Task: estimate the r2SCAN+rVV10 result for the reaction O-H* + Ru(dmpd)2 → O-Ru(dmpd)* + Hdmpd (Ru(dmpd)2 = bis(2,4-dimethylpentadienyl)ruthenium) at a full inhibitor layer of (dimethylamino)trimethylsilane (bound by SiMe3(NMe2) + H* → SiC3H9* + C2H7N; 0.7 per nm²) on methylated a-SiO2 slab modeling SiOCH, bearing 2.8 Si-CH3 groups and 1.4 OH groups per nm² (1.45 nm² cell) (remark: one patch of a glass that a learned potential made; the slab may have a lower form).
Answer: atoms-in-molecules (AIM) charge of the reacting O atom at the transition state -1.45 e, atoms-in-molecules (AIM) charge of the reacting H atom at the transition state 0.43 e, atoms-in-molecules (AIM) charge of the reacting Ru atom at the transition state 0.81 e and atoms-in-molecules (AIM) charge of the reacting C atom at the transition state -0.17 e